* NbTaP2 [No. 25], (010) biaxial strain, ε = -1.5%: r²SCAN near-Fermi-level density of states (DOS, window half-width ≈ 0.2 eV) 0.097 states/eV per atom, strain energy 8.014 meV/atom, mean in-plane stress σ∥ (positive = tensile) -5.323 GPa
* RhCo [No. 11], constrained to the CoFe lattice: GGA-PBEsol (remark: doubtful) average band velocity magnitude at EF 2.002 10⁵ m/s